Computed values

Q: What does DFT-LDA give for MnFeSe2 [P-4m2]?
A: The net magnetic moment is 0.4 μB per atom.

Task: estimate the DFT (PBE) result for BaVS3 [P63/mmc] (using the BaZrS3 cell parameters).
Answer: net magnetic moment 0.2 μB per atom